DFT results

Formula & Symmetry & System & Method & Remark & E$_{form}$ [eV] \\
\hline
monoclinic BiGaO$_3$ & Cm, #8 & neutral Bi monovacancy ($\mathrm{V_{Bi}}$), 30-atom host supercell, chemical potentials taken from the elemental phases & r2SCAN+D3(BJ)-ATM & - & 6.4 \\
delafossite PdCoO$_2$ & R-3m, #166 & neutral C in an interstitial position ($\mathrm{C_{i}}$), 28-atom host supercell, chemical potentials taken from the elemental phases & SCAN & doubtful: it includes the strain energy of another functional's geometry & 3.7 \\
tetragonal Ir$_3$RhIn$_4$ & I4/mmm, #139 & neutral In-on-Ir antisite ($\mathrm{In_{Ir}}$) (14-fold site), 32-atom host supercell, chemical potentials taken from the elemental phases & hybrid DFT (HSE06) & doubtful: it includes the strain energy of another functional's geometry & 2.2 \\
monoclinic In$_3$Ga$_4$AlAs$_8$ & Cm, #8 & neutral In monovacancy ($\mathrm{V_{In}}$) (site 2 of 3), 32-atom host supercell, chemical potentials taken from the elemental phases & hybrid DFT (HSE06) & doubtful: it includes the strain energy of another functional's geometry & 4.0 \\